Simulation summary

| crystal | symmetry | method | static dielectric constant κ | expt. |
|---|---|---|---|---|
| Sr4P2Te | Fd-3m | r2SCAN and r2SCAN+rVV10 | 9 | - |
| K2Mn(SeO4)2·2H2O | P-1 | r2SCAN+U and HSE06 | 6 | - |
| LaSbO4 | P21/c | r2SCAN meta-GGA | 15 | - |
| NaCl-type MgTe | - | r2SCAN and r2SCAN+rVV10 | 22 | MgTe (β, wurtzite, P63mc): static permittivity = 6.1 |